When wurtzite GaN doped with 25% Sc on the cation sites ((0001)-oriented film at -3% biaxial strain, single Ga₃₆Sc₁₂N₄₈ special quasirandom structure) is calculated with HSE06 on r2SCAN+rVV10 geometries (remark: this method missed its lab check), the calculated energy band gap (counting any defect levels) is 3.90 eV.
When Al₀.₆₇Sc₀.₃₃N, layered hexagonal, buckling suppressed by constraint, Hf dopant on 18.8% and compensating V_cation on 6.25% of cation sites (cell and ions relaxed to zero stress, single Al₂₀Sc₁₆Hf₉N₄₈ SQS cell) is calculated with r2SCAN (remark: the same calculation in HSE06 missed its lab check), the calculated energy band gap (counting any defect levels) is 1.71 eV.
When zinc blende Ga0.75Sc0.25N with La on 12.5% of the cation sites (stress-free, one quasi-random Ga30Sc12La6N48 cell) is calculated with r2SCAN (remark: the same calculation in HSE06 missed its lab check), the calculated energy band gap (counting any defect levels) is 2.00 eV.
When non-polar orthorhombic (Pbcn) HfO2 with uncompensated vacancies on 4.69% of the O sites (stress-free, Hf32O61 cell) is calculated with HSE06 on r2SCAN+rVV10 geometries (remark: not checked against measurements), the calculated energy band gap (counting any defect levels) is 1.88 eV.
We ran LDA on a (110) superlattice of perovskite SrTiO3 and BaTiO3 (1 and 3 cation planes in turn, stress-free, space group Pm) (remark: not checked against measurements) and found that its calculated energy band gap is 2.01 eV.
When polar orthorhombic (Pca21) ZrO2 with Y on 3.12% of the cation sites and F on 1.56% of the anion sites (stress-free, one quasi-random Zr31YO63F cell) is calculated with HSE06 on r2SCAN+rVV10 geometries (remark: not checked against measurements), the calculated energy band gap (counting any defect levels) is 5.53 eV.
We ran HSE06 on r2SCAN+rVV10 geometries on antipolar orthorhombic (Pbca) Hf0.5Zr0.5O2 with Y on 6.25% of the cation sites, Gd on 6.25% of the cation sites and compensating vacancies on 3.12% of the O sites (stress-free, one quasi-random Hf14Zr14Y2Gd2O62 cell) (remark: not checked against measurements; 4f levels left out) and found that its calculated energy band gap (counting any defect levels) is 5.29 eV.
We ran LDA on a 5-layer stack of WSe2 in AbA CaC AbA BaB AcA stacking (registry given bottom first, anions in caps) (remark: not checked against measurements) and found that its calculated energy band gap is 0.96 eV.
We ran HSE06 on La,F-codoped t-Hf₀.₅Zr₀.₅O₂ (P42/nmc) with 6.25% La on the cation sublattice and 3.12% F on the anion sublattice (cell and ions relaxed to zero stress, single Hf₁₅Zr₁₅La₂O₆₂F₂ SQS cell) (remark: not checked against measurements; the tetragonal cell is distorted, and is tetragonal only on average) and found that its calculated energy band gap (counting any defect levels) is 5.90 eV.
We ran HSE06 on r2SCAN+rVV10 geometries on monoclinic P21/c HfO₂ with 3.12% cation-site Be doping and 1.56% of O sites vacant for charge compensation (film constrained in plane to the (001) net of the polar phase, biaxially strained by 0%, own lowest-energy orientation, alloy modeled by one Hf₃₁BeO₆₃ SQS) (remark: not checked against measurements) and found that its calculated energy band gap (counting any defect levels) is 5.34 eV.
We ran HSE06 on r2SCAN+rVV10 geometries on HfO₂:Sn (Pca2₁, Sn on 12.5% of cation sites) (fully relaxed, one Hf₂₈Sn₄O₆₄ SQS, uniform switching through the tetragonal P4_2/nmc structure) (remark: the tetragonal structure is no minimum here, so the path may pass by others) and found that its calculated energy band gap (at the transition state) is 5.39 eV.
When gadolinium-doped tetragonal ZrO₂ (space group P42/nmc) with Gd on 6.25% of its cation sites and compensating vacancies on 1.56% of its O sites (film constrained in plane to the (111) net of the polar phase, biaxially strained by -3%, own lowest-energy orientation, alloy modeled by one Zr₃₀Gd₂O₆₃ SQS) is calculated with HSE06 on r2SCAN+rVV10 geometries (remark: not checked against measurements; the tetragonal cell is distorted, and is tetragonal only on average; 4f levels left out), the calculated energy band gap (counting any defect levels) is 5.60 eV.